Computed values

Within r²SCAN+rVV10, the (10-14) surface of Sr$_{2}$TeSe (R-3m) is found to have a surface formation energy of 0.46 J m-2.
O3-NaCrO$_{2}$ was studied in HSE06 hybrid DFT, where its calculated minimum direct band gap equals 4.90 eV, its mass per unit volume equals 4.38 g/cm³ and its ΔE vs. competing phases equals -182 meV per atom.
B$_{3}$ON$_{2}$F (P2$_{1}$2$_{1}$2$_{1}$) was studied in r²SCAN+rVV10, where its average volume per atom equals 10.2 Å^3/atom.
Within r2SCAN meta-GGA, NaAg$_{2}$Y$_{3}$F$_{12}$ (P3) is found to have an energy gain upon hole self-trapping of 1.45 eV and a hole polaron level above the VBM of 3.27 eV.